Calculated properties

compound & symmetry & system & functional & remark & result & experiment \\
\hline
BeAu$_2$SiTeSe$_3$ & P1 & - & r2SCAN & doubtful: it includes the strain energy of another functional's geometry & E$_f$ -0.3 eV per atom & - \\
C2H9N4O4As & Cc & at 1.5 GPa & rVV10 & without LO-TO splitting & highest Γ-point phonon frequency 3414 cm^-1 & - \\
CsCdCoH6 & P312 & at 6 GPa & HSE06 & - & relative change in volume ΔV/V$_0$ -13.34 % & - \\
LaIr$_3$B & Pm$\bar{3}$m & - & PET-OMat-S (machine-learned potential) & - & v$_L$ (polycrystal) 4.604 km/s; aggregate shear-wave velocity V$_S$ 2.432 km/s; Debye temperature from elastic wave velocities 321.4 K & - \\
V$_{10}$NbW & C2/m & ordered C2/m structure & r2SCAN & - & lattice parameter along the a axis 8.574 Å; unit-cell edge length b 6.063 Å; lattice parameter c 6.757 Å; theoretical density 7.835 g/cm3; mean NN distance 2.553 Å & - \\
NaMg$_2$AlSeS$_3$ & Cm & (010) biaxial strain, ε$_∥$ = +2%, ε$_⊥$ = 0 & CAM-B3LYP & - & calculated energy gap 6.7 eV & - \\
Cs2NiTeO6 & P-3m1 & at 16 GPa & HSE06 & - & calculated direct band gap 3.369 eV & - \\
NaLiGeTeO$_6$ & R3 & - & PBEsol & - & average electron effective mass 0.48 m₀ & - \\
In$_2$B$_2$Al$_3$As$_7$ & R3m & - & PBEsol & - & volume per atom 22 Å^3/atom & - \\
NiTeMoO$_6$ & P2$_1$2$_1$2 & - & rVV10 & not the ground state & minimum optical phonon frequency ω$_{min}$ at the Γ point (imaginary modes negative) 59.26 cm^-1 & - \\
ScFeC2 & Amm2 & -0.8% biaxial strain in the (001) plane & HSE06 & - & magnetization M 0.4 μB per atom & - \\
corundum-type In$_2$O$_3$ & - & strained +2.25% in shear between [1$\bar{1}$00] and [11$\bar{2}$0] & HSE06 & - & calculated direct band gap 2.737 eV; total energy per atom referenced to zero strain 1.479 meV/atom; shear stress 1.643 GPa & unstrained In2O3 (bixbyite, Ia-3): optical gap 3.71 eV \\
SrGeSb$_2$O$_8$ & C2/m & - & PBEsol & - & minimum optical phonon frequency ω$_{min}$ at the Γ point (imaginary modes negative) -60.92 cm^-1; mean clamped-ion dielectric constant 3.961; zero-frequency electronic refractive index (directional average) 1.990 & - \\
W$_3$Ti$_2$Si$_2$C$_7$ & R3m & under uniaxial strain of -2% in the [0001] direction & PBEsol & - & volume per atom 12 Å^3/atom & - \\
Sn5Si3 & P-4m2 & - & PBEsol & - & volume per atom 29 Å^3/atom & - \\
GaAlBP$_3$ & Imm2 & - & PBEsol & - & E$_f$ -0.3 eV per atom & - \\
Zr$_3$RuZn$_2$ & I4/mmm & I4/mmm-type order, 56% pairs of dissimilar atoms & r2SCAN+SOC & doubtful: it includes the strain energy of another functional's geometry & total energy with respect to the P4/mmm-ordered phase 27.46 meV/atom & - \\
CoOF & P41212 & on the lattice of TiOF & r2SCAN & - & mean NN distance 1.862 Å; mean distance between the cobalt site and the 6 closest atoms 2.038 Å & - \\
stannite CuMn$_2$InSe$_4$ & - & under uniaxial strain of +0.5% in the [110] direction & PBEsol & - & reciprocal of the direction-averaged inverse hole effective mass 2.746 m₀; maximum local spin moment 4.004 μ_B; total energy per atom referenced to zero strain 0.086 meV/atom; uniaxial stress (tension positive) 0.237 GPa & - \\
LaCu$_3$O$_4$ & Pm$\bar{3}$n & - & r2SCAN+D3(BJ)-ATM & - & volume per atom 12 Å^3/atom & - \\
orthorhombic CrB & - & strained +3% in shear between [001] and [010] & r2SCAN & - & density of states within about 0.2 eV of the Fermi energy 0.604 states/eV per atom; average Fermi velocity 3.613 10⁵ m/s; total energy per atom referenced to zero strain 5.569 meV/atom; shear stress 7.212 GPa & - \\
SrZrO$_3$ & Cmcm & strained +5.4% in shear between [100] and [001] & WC & - & calculated direct band gap 3.380 eV & - \\
C$_{10}$H$_{12}$N$_2$ & P2$_1$/c & under 1.5 GPa pressure & r2SCAN+D3(BJ) & - & distance from H to its farthest first-shell neighbor 1.094 Å; relative change in volume ΔV/V$_0$ -8.812 % & - \\
Ti$_2$GaC MAX phase & P6$_3$/mmc & under uniaxial strain of +2.4% in the [0001] direction & PET-OMAD-S (machine-learned potential) & - & total energy per atom referenced to zero strain 5.293 meV/atom; uniaxial stress (tension positive) 5.295 GPa & - \\